First-principles data

With r²SCAN, we obtain for Ba₃Nb₂O₉ [No. 8] a D_calc of 5.45 g/cm3, a signed distance to the hull of all other phases (positive above) of 71 meV per atom and a cohesive energy of 6.09 eV/atom.

Calculations on AuMo₄N₂Pd [No. 10] with r²SCAN yield a D_calc of 11.42 g/cm3, a cohesive energy of 5.21 eV/atom and a DOS at the Fermi level of 0.491 per eV per atom.

With r²SCAN, we obtain for Y4N3F3 [I213] a D_calc of 4.71 g/cm3, a signed distance to the hull of all other phases (positive above) of 189 meV per atom and a cohesive energy of 6.12 eV/atom.

With r2SCAN+rVV10, we obtain for Ba₂CaMoO₆ [No. 87] a D_calc of 5.76 g/cm3, a signed distance to the hull of all other phases (positive above) of -52 meV per atom and a cohesive energy of 5.98 eV/atom.

With r2SCAN+U, we obtain for In₂MnO₄ [No. 74] a D_calc of 6.31 g/cm3 and a DOS at the Fermi level of 0.036 per eV per atom.

With r2SCAN+rVV10, we obtain for Al₂Cr₂Se₅ [No. 166] a D_calc of 4.57 g/cm3, a signed distance to the hull of all other phases (positive above) of 43 meV per atom, a cohesive energy of 4.01 eV/atom and a DOS at the Fermi level of 0.20 per eV per atom.

Calculations on Ga₂₀NNb₄O₃₉P [No. 1] with r²SCAN yield a D_calc of 5.54 g/cm3 and a cohesive energy of 5.24 eV/atom.

With r2SCAN+rVV10, we obtain for AgNaRbSbSe₄ [No. 82] a D_calc of 4.53 g/cm3, a signed distance to the hull of all other phases (positive above) of 21 meV per atom and a cohesive energy of 3.03 eV/atom.

Calculations on Ba₃O₁₂Sc₂Te₂ [No. 187] with r²SCAN yield a D_calc of 5.35 g/cm3 and a cohesive energy of 5.26 eV/atom.

With r²SCAN, we obtain for TiCo6Ge6 [P6/mmm] a D_calc of 8.50 g/cm3, a signed distance to the hull of all other phases (positive above) of 78 meV per atom, a cohesive energy of 4.46 eV/atom and a DOS at the Fermi level of 0.43 per eV per atom.

With r2SCAN+rVV10, we obtain for ordered Hg₀.₅Cd₀.₅Sn₀.₅Ge₀.₅As₂ [No. 82] a D_calc of 6.30 g/cm3, a signed distance to the hull of all other phases (positive above) of 70 meV per atom, a cohesive energy of 2.77 eV/atom and a DOS at the Fermi level of 0.06 per eV per atom.

Calculations on EuO₄Sb [No. 14] with r²SCAN yield a D_calc of 7.25 g/cm3, a signed distance to the hull of all other phases (positive above) of -55 meV per atom and a cohesive energy of 5.01 eV/atom.

When MnB (orthorhombic, Pnma) is measured, the density is 6.45 g/cm³ (298 K). With GGA-PBEsol, we obtain for CrB-type manganese monoboride a D_calc of 6.78 g/cm3, a signed distance to the hull of all other phases (positive above) of -53 meV per atom and a DOS at the Fermi level of 0.58 per eV per atom.

With r²SCAN, we obtain for PPt₆Si₂ [No. 139] a D_calc of 14.96 g/cm3, a signed distance to the hull of all other phases (positive above) of 65 meV per atom, a cohesive energy of 5.80 eV/atom and a DOS at the Fermi level of 0.27 per eV per atom.

With r²SCAN, we obtain for MnSe₁₂TiW₄ [No. 174] a D_calc of 7.54 g/cm3, a signed distance to the hull of all other phases (positive above) of 79 meV per atom, a cohesive energy of 4.55 eV/atom and a DOS at the Fermi level of 0.19 per eV per atom.

With r²SCAN, we obtain for CsRb3InHf2ZrSbO12 [P1] a D_calc of 5.78 g/cm3 and a signed distance to the hull of all other phases (positive above) of 57 meV per atom.

With r2SCAN0, we obtain for Br₃₂Ca₁₆CrCs₁₅I₁₆ [No. 42] a D_calc of 3.80 g/cm3 and a signed distance to the hull of all other phases (positive above) of 23 meV per atom.

Experimentally, NiSi2 (Fm-3m) has a density of 4.8 g/cm³ (cubic, calculated from X-ray lattice constants). Calculations on nickel disilicide [No. 225] with r²SCAN yield a D_calc of 4.89 g/cm3, a signed distance to the hull of all other phases (positive above) of -30 meV per atom, a cohesive energy of 5.01 eV/atom and a DOS at the Fermi level of 0.27 per eV per atom.

Calculations on ordered Na₀.₅Li₁.₅CdIn₂S₅ [No. 4] with r2SCAN+rVV10 yield a D_calc of 3.66 g/cm3, a signed distance to the hull of all other phases (positive above) of 20 meV per atom and a cohesive energy of 3.54 eV/atom.

Calculations on Ag4MgCd8In3Se15I [Pm] with HSEsol yield a D_calc of 5.60 g/cm3 and a signed distance to the hull of all other phases (positive above) of 27 meV per atom.

With r²SCAN, we obtain for Rb2OsO5 [Pnma] a D_calc of 5.01 g/cm3, a signed distance to the hull of all other phases (positive above) of 10 meV per atom and a cohesive energy of 4.46 eV/atom.

Calculations on BaFeNiCuGe2 [P-6m2] with r²SCAN yield a D_calc of 6.83 g/cm3, a signed distance to the hull of all other phases (positive above) of 83 meV per atom, a cohesive energy of 4.13 eV/atom and a DOS at the Fermi level of 0.43 per eV per atom.

Calculations on FMo₃O₃₅Sc₁₇Tc [No. 1] with r²SCAN yield a D_calc of 4.44 g/cm3, a signed distance to the hull of all other phases (positive above) of 39 meV per atom and a cohesive energy of 6.75 eV/atom.

With r2SCAN+rVV10, we obtain for Ge₂Te₄Zr [No. 65] a D_calc of 6.07 g/cm3, a signed distance to the hull of all other phases (positive above) of 76 meV per atom and a cohesive energy of 3.88 eV/atom.